DFT results

Formula	Space group	Case	Method	Remark	Result
α-quartz SiO2(0001) with 9.7 F per nm²	-	etch step (*O)2SiF2 + ClF3(g) → (*O)SiF3 + *OClF2 (ClF3 breaking the Si-O back bond), cell area 1.44 nm²	ωB97M-V//r2SCAN+rVV10 with a CCSD(T) cluster correction	r2SCAN+rVV10 missed its lab check on barriers; a lower path may exist	ΔE‡ relative to the adsorbed state 1.43 eV; ΔE_TS (relative to the separated reactants) 1.16 eV; highest overall barrier between any state and a later state on the energy profile 1.43 eV
non-crystalline SiC hydrogenated to 42 at.% H (cell formula Si40C44H60)	-	reaction Si-H + HCl → Si-Cl + H2 of one molecule with one Si-H bond, at one 1.49 Å bond picked for a low transition state, with the attacked Si bonded to 1 H and 3 C, and the leaving H to 1 Si, in the product	r2SCAN+rVV10	the glass is a bond-switching model	Bader effective charge of the Si being attacked 2.79 e; Bader charge of the chlorine from the molecule -0.79 e
amorphous oxide with a metal composition of In:Ga:Zn = 2:2:1	-	In atom (bonded to 5 O at 2.10 to 2.15 Å), quenched, defect-free, sample ID 4	LAK on r2SCAN geometries	such values missed their lab check, which had only other elements; a learned potential made the glass	C_Q(¹¹⁵In) 233 MHz
surface-fluorinated monoclinic ZrO2(-111) (F coverage: 18.0 atoms/nm²)	-	reaction ZrH* + F* + SiH4(g) → ZrH2* + SiH3F(g) at a top Zr atom (originally bonded to already come out onto the surface, 6.4 Å from its site, and has 6 F), rebuilt surface geometry, in-plane cell area 1.33 nm²	rev-vdW-DF2//r2SCAN+rVV10	not checked against measurements; includes a rearrangement of the surface; the surface has many rebuilt forms, and lower ones may exist; the surface is metastable, as it has a lower form	ΔE_uptake of the ligand 0.62 eV
LuGa3	Pm-3m	-	RPBE	not checked against measurements	squared Drude plasma energy 51.2 eV²
amorphous oxide with a metal composition of In:Ga:Zn = 1:1:2	-	Ga atom (bonded to 4 O; 2.34 Å from the defect) at interstitial H (charge +1; as a hydroxyl; nearest metals Ga at 2.3 Å, Zn at 2.4 Å, Ga at 2.7 Å, Zn at 2.9 Å and Ga at 3.6 Å)	LAK on r2SCAN geometries	such values missed their lab check; a learned potential made the glass	⁷¹Ga NMR quadrupolar coupling parameter C_Q -17.3 MHz
Al2O3 on the cation-terminated (001) face of In0.5Ga0.5As	-	O atom (bonded to 2 Al at 1.75 to 1.91 Å and 1 Ga at 2.00 Å; 4.4 Å from the defect's centre; 2.5 Å into the amorphous Al2O3 from the interface) at an As vacancy (charge +1; 1.9 Å into the In0.5Ga0.5As from the interface) in a stack	PBEsol ΔSCF on HSE06 geometries	atoms' shifts narrowly missed their lab check; one small model of the interface; the alloy is an ordered stand-in	defect-induced shift in the O 1s binding energy of the same atom 0.74 eV; initial-state O 1s binding energy shift relative to the same atom in the defect-free structure 1.03 eV; screening part of the defect-induced O 1s core-level shift (same atom, with vs. without the defect) -0.29 eV
a-Al2O3 (7.2 OH/nm²)	-	MoF6 adsorbed on a full inhibitor layer of butylphosphonic acid (bound by BuPO3H2 + OH* → PC4H10O3* + H2O; 5.4 per nm²), supercell area 1.11 nm², p_gas = 10 Pa	transition-state theory on optB88-vdW//r2SCAN+rVV10	not checked against measurements; one patch of a glass that a learned potential made; the reference layer relaxed to a lower form; the slab has a lower form; with estimated vibrations	base-10 logarithm of the equilibrium fractional coverage of the intact adsorbate at 400 °C, without reactions -8.6
Na-Al co-doped wurtzite ZnO with 4.17% Na and 4.17% Al on the cation sites	-	stress-free, Zn44Na2Al2O48 SQS supercell, one configuration	r2SCAN+rVV10	not checked against measurements	open-circuit LA velocity along c, v_L^D 6.50 km s⁻¹
fluorinated MgO(111) surface (13.1 bridging F/nm²) after substitution of 1.1 O/nm² with 2 F per O	-	removal of one surface atom as MgF2(g), cell area 0.92 nm²	HSE06//r2SCAN+rVV10	not checked against measurements; a rebuilt layer, which a real surface needn't reach; an upper bound	minimum removal energy over the sites sampled, any ligands coming from the surface 3.87 eV
wurtzite-structure (B4) CoO(0001) with 5.7 bridging OH per nm², standing in for the native oxide of cobalt	-	HfCl4 adsorbed on a full inhibitor layer of acetylacetone (enol) (bound by Hacac + OH* → C5H7O2* + H2O; 2.8 per nm²), supercell area of 1.40 nm²	transition-state theory on rev-vdW-DF2//r2SCAN+rVV10	not checked against measurements; this method nearly closes the oxide's gap; with estimated vibrations	Arrhenius parameter E_a of molecular desorption at 250 °C 1.84 eV; log10 of the molecular desorption rate constant in s⁻¹ at 150 °C -4.0; log10 of the molecular desorption rate constant in s⁻¹ at 250 °C 0.2; log10 of the molecular desorption rate constant in s⁻¹ at 350 °C 3.1
amorphous oxide with a metal composition of In:Ga:Zn = 2:1:1	-	Ga atom (bonded to 4 O; 3.26 Å from the defect) at an O vacancy holding two H (charge +2; as one H on metal and a hydroxyl; the missing O was bonded to 1 In, 1 Ga and 2 Zn; nearest metals In at 1.8 Å, Zn at 2.0 Å, Zn at 2.2 Å, Ga at 2.4 Å and Zn at 3.6 Å)	HSE06 on r2SCAN geometries	such values missed their lab check; a learned potential made the glass; the sign means little, as η is near 1	⁷¹Ga NMR quadrupolar coupling parameter C_Q -17.5 MHz